Simulation summary

optB88-vdW run on gray antimony (Sb), (11-20) facet, thickness t = 6.6 Å (remark: doubtful: it includes the strain energy of another functional's geometry) finished: surface energy γ = 0.56 J/m^2